Computed values

EAM (force field) gives TaW4Al6 [Amm2] (remark: doubtful: the cell and its end members may not have kept one structure) an E_mix (ref. Ta5Al6 and W5Al6, both Cmmm) of -3.478 meV per atom.